Computed values

Q: What does PET-OMat-S (machine-learned potential) give for trigonal CaMgCo₂Si₂ (P3̄m1)?
A: The energy of formation is -0.41 eV/atom.